Q: What does DFT (PBEsol) give for hexagonal palladium silicide (space group P-62m) (Fe2P structure, sheared on the (0001) plane in the [-12-10] direction, all other stresses zero)?
A: The true shear stress (at 1.4% shear strain) is 1.53 GPa, the true shear stress (at 3.5% shear strain) is 3.77 GPa, the true shear stress (at 7% shear strain) is 7.20 GPa, the true shear stress (at 10.5% shear strain) is 9.77 GPa, the true shear stress (at 12.2% shear strain) is 10.7 GPa and the true shear stress (at 14% shear strain) is 11.2 GPa.

Task: estimate the r2SCAN meta-GGA result for cubic boron arsenide (space group F-43m) (under (001)[100] shear, all other stress components relaxed).
Answer: true shear stress (at 21% shear strain) 28.1 GPa, true shear stress (at 24.5% shear strain) 31.4 GPa, true shear stress (at 28% shear strain) 34.1 GPa, true shear stress (at 31.5% shear strain) 36.4 GPa, true shear stress (at 35% shear strain) 37.8 GPa and true shear stress (at 37.2% shear strain) 38.0 GPa

Task: estimate the RPBE result for TaSi2 (space group P6222) (C40 structure, in shear on (0001) along [-12-10], other stresses relaxed).
Answer: true shear stress (at 1.4% shear strain) 1.86 GPa, true shear stress (at 3.5% shear strain) 4.62 GPa, true shear stress (at 7% shear strain) 9.05 GPa, true shear stress (at 10.5% shear strain) 13.1 GPa, true shear stress (at 14% shear strain) 16.4 GPa and true shear stress (at 17.5% shear strain) 18.7 GPa

Q: What does r2SCAN meta-GGA give for hexagonal germanium(IV) nitride (space group P6_3/m) (β-Si3N4 structure, (01-10)[0001] shear, other stress components relaxed)?
A: The true shear stress (at 21% shear strain) is 12.8 GPa and the true shear stress (at 22.8% shear strain) is 12.3 GPa.

Q: What does r2SCAN meta-GGA give for tetragonal barium titanium oxide (space group P4mm) (tetragonal perovskite, (010)[101] shear, other stresses relaxed) (remark: in r2SCAN the structure is unstable, or nearly so, even before it's strained)?
A: The true shear stress (at 1.4% shear strain) is 1.03 GPa.

Task: estimate the RPBE result for hexagonal molybdenum disilicide (space group P6_222) (C40 phase, pure shear stress on the (11-21) plane in the [1-100] direction) (remark: treated as a metal, though r2SCAN gives it a small gap).
Answer: true shear stress (at 1.4% shear strain) 2.24 GPa, true shear stress (at 3.5% shear strain) 5.54 GPa, true shear stress (at 7% shear strain) 10.7 GPa, true shear stress (at 10.5% shear strain) 15.1 GPa, true shear stress (at 14% shear strain) 18.6 GPa and true shear stress (at 17.5% shear strain) 20.7 GPa